| crystal | symmetry | functional | calculated band gap [eV] |
|---|---|---|---|
| NiPd2 | Immm, orthorhombic | HSE06 | 0.00 |